CsTb2Ag3Se5 (space group Cmcm, #63) by r2SCAN+rVV10 → bulk modulus 49 GPa
TlFe3(SO4)2(OH)6 (space group R-3m) by r2SCAN+U → ΔHf -1.46 eV atom⁻¹